First-principles data

Compound & System & Method & Remark & Result \\
\hline
α-quartz silica & interstitial copper paired with boron replacing silicon, global-minimum configuration found for each charge state & DD-r²SCAN & not checked against measurements & charge-state transition level (+/0) referenced to the VBM 4.85 eV; pressure derivative of the (+1/0) level position above the valence-band maximum 31 meV/GPa; pressure coefficient of the (+1/0) transition level relative to the conduction band, as depth below the CBM 98 meV/GPa \\
In-Zn-O in the amorphous phase (In:Zn at. ratio 1:5) & Zn atom (bonded to 4 O; 2.52 Å from the defect) at interstitial H (charge +1; as a hydroxyl; nearest metals Zn at 2.4 Å, Zn at 2.4 Å, Zn at 2.4 Å, Zn at 2.5 Å and Zn at 2.5 Å) & DFT (r2SCAN) & such values missed their lab check; a learned potential made the glass & QCC C_Q for Zn-67 -21.9 MHz; EFG asymmetry parameter η 0.33 \\